{"compound": "I2O2Sr3", "space_group": "C2/m, no. 12", "method": "r²SCAN+rVV10, averaged at 300 K", "average hole effective mass [m_e]": 7.05}
{"compound": "CaPtO3", "space_group": "Cmcm", "method": "r²SCAN, averaged at 300 K", "average hole effective mass [m_e]": 2.48}
{"compound": "ilmenite-type O3SbTl", "method": "r²SCAN+rVV10, averaged at 300 K", "average hole effective mass [m_e]": 0.87}
{"compound": "AgC4N3", "space_group": "Ima2, no. 46", "method": "r²SCAN+D4, averaged at 300 K", "average hole effective mass [m_e]": 2.29}
{"compound": "As2Mn2Zn", "space_group": "Cm, no. 8", "method": "r²SCAN, averaged at 300 K", "average hole effective mass [m_e]": 0.44}
{"compound": "AlAs4CuSi2", "space_group": "I-4, no. 82", "method": "a calculation of effective masses (r²SCAN on HSE06's structure, without spin-orbit coupling)", "average hole effective mass [m_e]": 0.42, "electron DOS mass [m_e]": 0.64, "lightest principal electron mass [m_e]": 0.32, "m*e along the heaviest axis [m_e]": 0.62, "energy separation to the next conduction band at the CBM [eV]": 0.31, "m*_DOS,h [m_e]": 0.66}
{"compound": "BiBr3SeZn", "space_group": "P3m1, no. 156", "method": "r²SCAN+rVV10, averaged at 300 K", "average hole effective mass [m_e]": 1.32}
{"compound": "ITe", "space_group": "C2/m, no. 12", "method": "r²SCAN+D4, averaged at 300 K", "average hole effective mass [m_e]": 0.57}
{"compound": "Na2O4Pd3", "space_group": "Immm, no. 71", "method": "r²SCAN, averaged at 300 K", "average hole effective mass [m_e]": 0.84}
{"compound": "wollastonite-type CaGeO3", "method": "r²SCAN, averaged at 300 K", "average hole effective mass [m_e]": 12.42}
{"compound": "CsNb3O10Pb2", "space_group": "Pmc2_1, no. 26", "method": "r²SCAN, averaged at 300 K", "average hole effective mass [m_e]": 0.91}
{"compound": "KLiO2Zn", "space_group": "P3m1, no. 156", "method": "r²SCAN, averaged at 300 K", "average hole effective mass [m_e]": 3.01}